## short-circuited thin-film capacitor of (001)-oriented P4mm BaTiO<sub>3</sub> contacted by the RuO<sub>2</sub> planes of two SrRuO<sub>3</sub>(001) electrodes, 17 cation layers, BaO-terminated, -3% biaxial strain, cubic perovskite SrRuO<sub>3</sub> strained to match the film, abrupt interfaces, single domain, layers numbered from the interface the polarization points away from
r²SCAN+rVV10 results
remark: not checked against measurements
mean cation Bader charge in cation plane 13: 1.56 e
mean cation Bader charge in cation plane 14: 2.28 e
mean cation Bader charge in cation plane 15: 1.56 e
mean cation Bader charge in cation plane 16: 2.27 e
mean cation Bader charge in cation plane 17: 1.55 e

## reaction CH<sub>2</sub>CHCH<sub>2</sub>* + O* → CH<sub>2</sub>CCH<sub>2</sub>* + OH* on the Mo(111) surface
harmonic transition-state theory on rev-vdW-DF2 results
remark: this method missed its lab check on barriers
log10 of the forward rate constant in s⁻¹ (200 °C, per site at unit coverages): 1.3
log10 of the forward rate constant in s⁻¹ (300 °C, per site at unit coverages): 3.3
log10 of the forward rate constant in s⁻¹ (400 °C, per site at unit coverages): 4.7
log10 of the backward rate constant in s⁻¹ (300 °C, per site at unit coverages): 7.5

## clean (0001) surface of cobalt, MoCl5 adsorbed on a full inhibitor layer of acetylacetone (enol) (bound by Hacac → C5H7O2* + ½ H2; 2.7 per nm²), less one molecule per cell,, cell footprint 1.47 nm²
rev-vdW-DF2//r²SCAN+rVV10 results
remark: not checked against measurements; the inhibitors move aside, over an unknown barrier
molecular adsorption energy (negative if bound): -3.99 eV

## reaction NH<sub>3</sub>* + O* → NH<sub>2</sub>* + OH* on Si-terminated CoSi<sub>2</sub>(111)
r²SCAN+rVV10//rev-vdW-DF2 results
remark: the same calculation in rev-vdW-DF2 missed its lab check; a lower minimum lies just before the saddle; the top lies below the separated reactants or products
activation barrier from the separately adsorbed reactants: -0.36 eV

## intermetallic Zr<sub>2</sub>Ag (I4/mmm), r2SCAN-optimized geometry
HSE06 + Boltzmann transport with a constant relaxation time results
remark: the same calculation in r2SCAN missed its lab check on Hall coefficients for a constant mean free path; the mean Hall coefficient's sign depends on the scattering that is assumed
ordinary weak-field Hall coefficient at 295 K (negative if electron-like) (field along a): 7.02 ×10⁻¹⁰ m³/C
ordinary weak-field Hall coefficient at 295 K (negative if electron-like) (field along c): 1.93 ×10⁻¹⁰ m³/C
ordinary weak-field Hall coefficient at 295 K (negative if electron-like) (averaged over directions): 5.32 ×10⁻¹⁰ m³/C

## pristine (100) facet of Cu, ordered monolayer of the phosphonic acid C8H19O3P (R-PO(OH)2 → RPO3H* + ½ H2, R = octyl), surface density 5.26 molecules per nm², 2 in each cell
r²SCAN+rVV10 on rev-vdW-DF2 geometries results
remark: this kind of calculation missed its lab check; such changes were mostly too negative; a proton has passed between the heads, so the equation gives their average form
change in work function on coating: -0.91 eV

## CHCCHCC(a) → CCCHCC(a) + H(a) on CoAl(110)-Al/Co
RPBE//rev-vdW-DF2 results
remark: not checked against measurements
reaction energy (each species adsorbed separately): 0.28 eV

## Kr–Ta pair (neutral atoms, isolated), lowest state found, positive when the dipole vector (− to +) points toward Ta
scalar-relativistic r²SCAN results
dipole moment (2.4 Å apart): -1.95 D
dipole moment (2.6 Å apart): -2.63 D
dipole moment (2.8 Å apart): -2.31 D
dipole moment (3 Å apart): -1.89 D
dipole moment (3.25 Å apart): -1.37 D
dipole moment (3.5 Å apart): -0.94 D

## gaseous WO(NH2), name: amidooxotungsten
ωB97M-V//ωB97X-D3(BJ) results
remark: a ground state's spin is unsure
change in the cation's energy on relaxing from the neutral's geometry: -0.64 eV
change in the anion's energy on relaxing from the neutral's geometry: -0.04 eV

## the gas-phase silylation Rh(acac)(cod) + Si2H6 → Rh(SiH3)(cod) + SiH3OC(CH3)(CHC(CH3)(O)), acac: acetylacetonate, cod: 1,5-cyclooctadiene
ωB97M-V//ωB97X-D3(BJ) results
Eckart tunneling factor at the highest transition state (100 °C): 1
Eckart tunneling factor at the highest transition state (200 °C): 1
Eckart tunneling factor at the highest transition state (300 °C): 1
Eckart tunneling factor at the highest transition state (400 °C): 1

## TiB2 (P6/mmm), Cu on B's site, rich limits set by the pure elements or spontaneous vacancies, ignoring other compounds
r²SCAN results
remark: not checked against measurements; may not be converged with the cell's size
solution energy (Ti-rich, Cu from bulk Cu): 1.85 eV
solution energy (B-rich, Cu from bulk Cu): 3.53 eV

## Ir(PF3)4 adsorbed on Ir(111)
optB88-vdW//rev-vdW-DF2 results
remark: the same calculation in rev-vdW-DF2 missed its lab check; some starts fell apart, so it may be short-lived
formation energy (against Ir(s), HF(g), PH3(g) and H2(g)): -9.38 eV

## reaction of [Co(H<sub>2</sub>O)<sub>6</sub>]²⁺ with C<sub>2</sub>H<sub>4</sub>N<sub>4</sub> in water to give [Co(C<sub>2</sub>H<sub>4</sub>N<sub>4</sub>)(H<sub>2</sub>O)<sub>5</sub>]²⁺ and H<sub>2</sub>O, ligand, in any protonation state: 3-amino-1,2,4-triazole
ωB97M-V/C-PCM//B3LYP-D4 with no outer waters results
remark: the same calculation in ωB97M-V/SMD missed its lab check
log10 of the binding constant at 25 °C: 3.5

## V3PN (Cmcm), r2SCAN structure, axes a < c < b
r²SCAN results
mean Fermi velocity: 3.14 ×10⁵ m/s

## gas-phase ion-pair formation e⁻ + GeMe2(OH)2 → GeMe(OH)2⁺ + CH3⁻ + e⁻
ωB97M-V//ωB97X-D3(BJ) results
remark: not checked against measurements
thermochemical threshold energy at 0 K: 10.28 eV

## a-Al<sub>2</sub>O<sub>3</sub> (7.2 OH/nm²), reaction [C3H7O]* + MoO2Cl2 → Cl* + [C3H7O]MoO2Cl at a full inhibitor layer of isopropanol (bound by iPrOH + OH* → C3H7O* + H2O; 3.6 per nm²), less one molecule per cell,, 1.11 nm² supercell, gas pressure 10 Pa
transition-state theory on HSE06-D3(BJ)//r²SCAN+rVV10 results
remark: not checked against measurements; an unconfirmed saddle; one patch of a glass that a learned potential made; the slab has a lower form; with estimated vibrations
log10 of the net rate per site in s⁻¹, ignoring competing reactions (250 °C): 2.9
log10 of the net rate per site in s⁻¹, ignoring competing reactions (400 °C): 2.1
log10 of the net rate per site in s⁻¹, ignoring competing reactions (550 °C): 1.6

## AlH(CH<sub>3</sub>)<sub>2</sub>Br* ⟶ AlH(CH<sub>3</sub>)<sub>2</sub>* + Br* at the Al-terminated (110) facet of γ-phase TiAl
rev-vdW-DF2 results
remark: this method puts whole depositions too far uphill; a bond is so stretched that an adsorbate may be little more than its pieces
reaction energy (each species adsorbed separately): 0.05 eV

## α-GeSe (Pnma), Mg<sub>i</sub> defect
r²SCAN+rVV10 results
remark: the guest may have taken a host atom's site; this charge state isn't settled
distance from the Mg atom to its nearest neighbour, Se (charge 0): 2.46 Å

## amorphous In-Ga-Zn-O (In:Ga:Zn = 3:2:1), O atom (neighbours In at 2.08 Å (which has 4 O), In at 2.10 Å (6 O), In at 2.11 Å (5 O), In at 2.23 Å (6 O); 2.82 Å from the defect) at an O vacancy (charge +2; the missing O was bonded to 4 In; nearest metals In at 2.4 Å, In at 2.6 Å, In at 2.6 Å, In at 2.7 Å and Ga at 3.8 Å)
HSE06 on r²SCAN geometries results
remark: such values missed their lab check; a learned potential made the glass
quadrupole coupling C_Q of ¹⁷O: 2.11 MHz
field-gradient asymmetry η: 0.75

## monoclinic HfO<sub>2</sub>, Ti<sub>Hf</sub>-v<sub>O</sub> complex, charge -2, spin 1, on the O site with 4 Hf at a mean 2.20 Å, about C1 symmetry, nucleus: Ti with 6 O at 2.13 to 2.29 Å, part of the defect and with the most spin
HSE06 results
remark: transition-metal guests' couplings missed their lab check; much of the isotropic part may be the PAW potential's error; the orbital term is left out, and may be large
principal ⁴⁷Ti hyperfine value (smallest in size): 27.3 MHz
principal ⁴⁷Ti hyperfine value (middle in size): 29.4 MHz
principal ⁴⁷Ti hyperfine value (largest in size): 38.0 MHz
core-polarization part of the isotropic ⁴⁷Ti hyperfine coupling: 46.8 MHz

## gas-phase dissociative electron attachment e⁻ + PhPO3H2 → C6H6O2P (SMILES O=[P](O)c1ccccc1) + OH⁻, parent molecule: phenylphosphonic acid
ωB97M-V//ωB97X-D3(BJ) results
remark: not checked against measurements
thermochemical threshold energy at 0 K: 3.37 eV

## the gas-phase ligand exchange Ru(EtCp)(dmpd) + AlH3 → RuH(EtCp) + AlH2(dmpd), dmpd: 2,4-dimethylpentadienyl
r²SCAN-D4//ωB97X-D3(BJ) results
remark: not checked against measurements; one step's saddle wasn't found in DFT
transition-state enthalpy at 298 K (relative to the separated reactants, singlet path, step 1 of 2): -4.5 kJ/mol

## Sb substituting for Si at the (112)[1-10] symmetric tilt grain boundary in C11b MoSi2, most stable site, one solute atom per 0.82 nm²
r²SCAN results
shortest Sb-Si distance from the solute: 2.64 Å
shortest Sb-Mo distance from the solute: 2.77 Å
Bader charge of the Sb solute: 0.03 e
Voronoi volume of the Sb solute: 18.3 Å³

## diamond cubic Si (Fd-3m), C on Si's site next to Zn on Si's site, net spin 1 μB at charge -1 and 0 μB at charge -2
HISS results
remark: such values missed their lab check
emission width at 0 K (electron capture at charge -1): 0.19 eV
emission width at 0 K (hole capture at charge -2): 0.16 eV